DFT results

compound; space group; system; functional; remark; result; measured
Na3AlH6; P21/c; (10-1) surface, ending in H over H, from the bulk band edges; r²SCAN; -; CBM depth below vacuum 1.5 eV; -
15R-ZnS; R3m; (11-20) surface, ending in ZnS over ZnS, from the bulk band edges; r²SCAN; -; ionization energy 6.3 eV; ZnS (phase not stated): ionisation energy 7.6 eV
tetragonal FeV2O4 (110) surface; I4_1/a; half a plane of Fe termination above V2O4; r2SCAN+U; -; change in distance of the outermost Fe atoms from the slab midplane on relaxation -0.90 angstrom; -
YPSe2S2; P-1; -; HSE; -; theoretical 1L band gap 2.68 eV; -
monoclinic KGdGeS4 (10-4) surface; P2_1; K (out of K2Gd2) termination above S, half a plane of K2Gd2, Ge, 3 S, S, 3 S, Ge, KGd2 (out of K2Gd2) and Ge, from the bulk band edges; r2SCAN+rVV10; -; ionization energy 4.2 eV; -
orthorhombic ScNbB4; Immm; Zn at infinite dilution; r²SCAN; it replaces Sc; "solution enthalpy at the solid solubility limit 1.23 eV; volume change -1.9 Å³ per solute atom"; -
hexagonal Ta6O13(TeO3)2; P6_3/m; Te on the Ta site (Te_Ta); DD-RSH-CAM; -; "trap level Et − Ev (-1/+1) 3.15 eV; trap depth Ec − Et (-1/+1) 2.13 eV"; -
Sn2Te5; C2/m; (20-1) surface, ending in Te over Te and Sn, from the bulk band edges; HSE; -; ionization energy 4.8 eV; -
Ba2Ge; Pnma; (001) surface, ending in Ba over Ge, from the bulk band edges; HSE; -; CBM depth below vacuum 1.7 eV; -
monoclinic CaN2F2 (001) surface; C2/m; F termination above Ca, from the bulk band edges; HSE; -; ionization energy 10.3 eV; -
orthorhombic SrCaGe2 (010) surface; Pmc2_1; CaGe termination above SrGe; r²SCAN; -; surface energy σ 0.9 J/m^2; -
tetragonal KEuCu2Te4 (001) surface; P4mm; 2 Te termination above Eu and, on the other side, K termination above Te; r2SCAN+rVV10; -; "surface energy averaged over both terminations 0.47 J/m^2; isotropic part of the mean tensile surface stress 0.1 N/m"; -